Computed values

formula & case & functional & remark & result \\
\hline
NH₂/NH-terminated amorphous Si₃N₄ (4.3 NH₂/nm², 4.3 NH/nm²) & reaction [C6H5S]* + Mo(CO)6 → [C6H5S]Mo(CO)5* + CO at a full inhibitor layer of benzenethiol (bound by PhSH + NH2* → C6H5S* + NH3; 3.4 per nm²), less one molecule per cell,, in-plane cell area 1.16 nm² & ωB97M-V//r²SCAN+rVV10 & not checked against measurements; its edge-sharing tetrahedra may be unusually reactive; one patch of a glass that a learned potential made; the slab has a lower form & reaction energy with the products still adsorbed, referenced to the separated reactants 1.17 eV; energy of the separated products relative to the separated reactants 1.17 eV \\
gas-phase reaction SiMe3(OEt) + HF → SiMe2F(OEt) + CH4 & - & PBE0-D3(BJ) & not checked against measurements; the barrier from the reactants' complex may be much higher & HTS − ΣH(separated reactants) at 298 K, one step 120.7 kJ mol⁻¹; entropy of the transition state relative to the separated reactants at 298 K and 1 bar, single step -153 J/(mol K) \\
amorphous Ga2O3 & O atom (bonded to 2 Ga; 3.56 Å from the defect) at interstitial H (charge +1; as a hydroxyl; nearest metals Ga at 2.4 Å, Ga at 2.5 Å, Ga at 2.7 Å, Ga at 3.1 Å and Ga at 3.3 Å) & LAK on r²SCAN geometries & such values missed their lab check; a learned potential made the glass; includes a lasting rearrangement of the glass & ¹⁷O quadrupole coupling constant (C_Q) -5.57 MHz \\
unsupported (101) nanosheet comprising 5 cationic layers of t-ZrO₂ (P42/nmc) & 3.6 × 3.6 × 5.2 Å cell setting, each surface with 1 × (2 N in place of 3 O) per 45 Å² cell & LDA on r²SCAN+rVV10 geometries & not checked against measurements & E_rel of the parent crystal (reference: bulk monoclinic P21/c) 54.7 meV per cation \\